Computed values

Crystal; Case; Method; Remark; Change in the vacuum level from the unmodified surface, with potentials aligned deep in the slab [eV]
fluorinated h-La2O3(0001) with F, rearranged, at 1.7 adsorbed HF per nm²; 1.20 nm^2 surface supercell; r²SCAN+rVV10; a rebuilt layer, which a real surface needn't reach; 0.07
Si0.5Ge0.5(100)-(2×1), with one Cl on each dimer atom, after adsorbing 13.1 O per nm²; 1.23 nm² cell; HSE06//r²SCAN+rVV10; "a rebuilt layer, which a real surface needn't reach; one random arrangement of the alloy; r2SCAN+rVV10 missed its lab check on level shifts"; -0.18
N-adsorbed Ge(100) (θ = 12.5 N/nm², clean starting surface: p(2×2), buckled dimers); 1.28 nm^2 surface supercell; rev-vdW-DF2//r²SCAN+rVV10; "a rebuilt layer, which a real surface needn't reach; r2SCAN+rVV10 missed its lab check on level shifts"; 0.07
β-Si3N4(10-10) slab, initially clean, following replacement of nitrogen by bromine (0.8 N nm⁻², 3 Br for each); 1.32 nm^2 surface supercell; HSE06//r²SCAN+rVV10; a rebuilt layer, which a real surface needn't reach; -0.12
amorphous Si2N2O with 1.7 NH2, 3.4 OH and 3.4 NH per nm², after replacing 3.4 OH per nm² by Br; 1.18 nm^2 surface supercell; r²SCAN+rVV10; "one patch of a glass that a learned potential made; the starting surface has a lower form"; 0.26
4H-SiC(000-1) terminated by one H per top-layer C atom, after adsorption of 24.4 O nm⁻²; 0.98 nm^2 surface supercell; r²SCAN+rVV10; "a rebuilt layer, which a real surface needn't reach; on the hexagonally stacked one of this polytype's two terraces; this method missed its lab check on level shifts"; 1.01
HF-loaded (1.0 per nm²) AlN(0001) with 75 % F coverage relative to top-layer Al; 1.00 nm^2 surface supercell; RPBE//r²SCAN+rVV10; "a rebuilt layer, which a real surface needn't reach; the polar slab has an unscreened field"; 0.56
GaN(10-10) from a bare start, with 1.0 N per nm² substituted, each by 3 Br; 0.99 nm^2 surface supercell; rev-vdW-DF2//r²SCAN+rVV10; -; 0.98